{"formula": "reaction [PtCl(H2O)3]⁺ + Cl⁻ ⇌ [PtCl2(H2O)2] + H2O in aqueous solution", "xc": "r²SCAN-D4/SMD//B3LYP-D4 with 12 explicit outer waters", "remark": "the same calculation in ωB97M-V/SMD missed its lab check; the method's mean absolute error on like measurements is 1.9 log units", "log10 of the binding constant at 25 °C": 3.5}
{"formula": "wz-AlN with a cation-site B concentration of 8.33%", "case": "σ = 0, single SQS configuration, Al44B4N48", "xc": "HSE06", "static permittivity perpendicular to c (at fixed strain)": 8.05, "static permittivity along c (at fixed strain)": 9.52}
{"formula": "electron ionization of gaseous MnCl(CO)5 with neutral loss of MnCl(CO)4 to leave CO⁺ and 2 free electrons", "xc": "PBE0-D3(BJ)//ωB97X-D3(BJ)", "remark": "not checked against measurements", "thermochemical threshold energy at 0 K [eV]": 15.18}
{"formula": "diamond cubic silicon", "case": "(Au_Si + S_Si) complex, charge -1, atom: Si with 3 Si at 2.32 to 2.34 Å and 1 Au at 2.34 Å, 2.3 Å from the defect", "xc": "r²SCAN ΔSCF", "remark": "such values missed their lab check; one k-point can split like atoms by about 0.3 eV; the frozen core may make Si's shifts 10 to 20% too large", "core-level Si 2p binding-energy shift (relative to the perfect crystal) [eV]": -1.04, "initial-state part of the Si 2p shift (relative to the perfect crystal) [eV]": -1.00, "final-state (screening) part of the Si 2p shift (relative to the perfect crystal) [eV]": -0.04}
{"formula": "Hf0.5Zr0.5O2:In,Ta (12.5 and 12.5 cat%, respectively) in the monoclinic P21/c phase", "case": "σ = 0, single SQS configuration, Hf12Zr12In4Ta4O64", "xc": "HSE06 on r²SCAN+rVV10 geometries", "remark": "not checked against measurements", "highest filled level relative to the polar Pca21 phase's (aligned at the anions) [eV]": 0.01, "lowest empty level relative to the polar Pca21 phase's (aligned at the anions) [eV]": -0.25}
{"formula": "La4MgIr", "sg": "F-43m, no. 216", "case": "relaxed using the r2SCAN functional", "xc": "LAK", "mean Fermi velocity [×10⁵ m/s]": 1.87}
{"formula": "initially bare Cu(111), after adsorbing 6.1 F per nm²", "case": "removal of one surface atom as Cu(g), 0.66 nm² cell", "xc": "RPBE//r²SCAN+rVV10", "remark": "not checked against measurements; an upper bound", "removal energy (at the easiest site found, with any ligands taken from the surface) [eV]": 3.16}
{"formula": "reaction Ti(N(CH3)2)2(NH)* → Ti(N(CH3)2)(NH)* + N(CH3)2* on N/Ti-terminated TiN(100)", "xc": "harmonic transition-state theory on rev-vdW-DF2", "remark": "this method missed its lab check on barriers", "log10 of the forward rate constant in s⁻¹ (200 °C)": -6.6, "log10 of the forward rate constant in s⁻¹ (300 °C)": -3.2, "log10 of the forward rate constant in s⁻¹ (400 °C)": -0.8, "log10 of the backward rate constant in s⁻¹ (300 °C, per site at unit coverages)": 7.0}
{"formula": "Mg:HfO2 in the non-polar Pbcn phase, with Mg on 3.12% of cation sites and compensating V_O on 1.56% of O sites", "case": "-3% biaxial strain relative to the polar phase's (001) plane, lowest-energy orientation for this phase, one Hf31MgO63 SQS cell", "xc": "r²SCAN+rVV10", "mean Bader charge of Mg [e]": 1.76, "mean Bader charge of Hf [e]": 2.73, "mean Bader charge of O [e]": -1.37}
{"formula": "Pca2₁ Hf0.5Zr0.5O2 with 18.8% Fe on cation sites, compensated by vacancies on 4.69% of O sites", "case": "0 GPa, one Hf13Zr13Fe6O61 quasirandom supercell, lowest of the unconstrained ferroelectric switching paths found, 32 formula units", "xc": "HSE06 on r²SCAN+rVV10 geometries", "remark": "the saddle is unconfirmed", "computed band gap (at the transition state) [eV]": 3.41}
{"formula": "Sc-for-Ga and O-for-N co-substitution pair at the (21-30) 180° domain wall of wurtzite-structure GaN", "case": "IDB* wall with one kink per 2.5 unit cells, moving by kink propagation, q = +1, defect sites (0.333, 0.667, 0) and (0.333, 0.667, -0.5) in the non-polar parent cell, wall area per defect 87 Å²", "xc": "r²SCAN+rVV10", "remark": "not checked against measurements; uncorrected for its images' field, which can attract the wall", "binding energy to the wall (positive if they attract) [eV]": 0.098, "size of its energy difference between the two domains [eV]": 0.305}
{"formula": "rock salt AlN with Zr on 12.5% of the cation sites and compensating vacancies on 4.17% of the cation sites", "case": "stress-free, one quasi-random Al40Zr6N48 cell", "xc": "LDA", "remark": "not checked against measurements", "lattice constant a [Å]": 4.109}
{"formula": "low-density amorphous InGaZnO4 (5.53 g/cm³)", "case": "Zn atom (bonded to 4 O; 2.87 Å from the defect) at interstitial H (charge -1; as H on metal; nearest metals Ga at 1.6 Å, In at 2.5 Å, In at 2.5 Å, Zn at 2.6 Å and Ga at 2.6 Å)", "xc": "r²SCAN", "remark": "such values missed their lab check; a learned potential made the glass; usually not the lowest form at this charge; the sign means little, as η is near 1", "quadrupole coupling C_Q of ⁶⁷Zn [MHz]": -22.6, "field-gradient asymmetry η": 0.98}
{"formula": "Mg-doped, O-deficient tetragonal HfO2 (P42/nmc) with Mg on 6.25% of cation sites and compensating vacancies on 3.12% of O sites", "case": "σ = 0, single SQS configuration, Hf30Mg2O62", "xc": "r²SCAN", "remark": "not checked against measurements; the tetragonal cell is distorted, and is tetragonal only on average", "shortest edge of the pseudocubic cell [Å]": 5.073, "middle edge of the pseudocubic cell [Å]": 5.073, "longest edge of the pseudocubic cell [Å]": 5.154}
{"formula": "gaseous chlorodimethylaluminium (AlMe2Cl)", "case": "Al atom (bonded to 2 C and Cl), isolated molecule", "xc": "r²SCAN on r²SCAN+rVV10 geometries", "Bader charge of Al (ground state) [e]": 2.26, "Bader charge of Al (with the core hole, counting its charge) [e]": 2.31}
{"formula": "gas-phase reaction Ru(acac)2(CO) + SiH3OH → RuH(OSiH3)(acac)2(CO)", "case": "second reactant: a molecular model of a lone silanol, in its smallest model; surface modeled: silica; acac: acetylacetonate", "xc": "ωB97M-V//ωB97X-D3(BJ)", "remark": "not checked against measurements; the product's new H bridges the metal and a ligand's carbon; a species has a lower, rearranged form", "reaction enthalpy at 298 K [kJ/mol]": 93.2, "Gibbs energy of reaction at 100 °C and 1 bar [kJ/mol]": 159.4, "Gibbs energy of reaction at 200 °C and 1 bar [kJ/mol]": 177.8, "Gibbs energy of reaction at 300 °C and 1 bar [kJ/mol]": 196.1, "Gibbs energy of reaction at 400 °C and 1 bar [kJ/mol]": 214.4}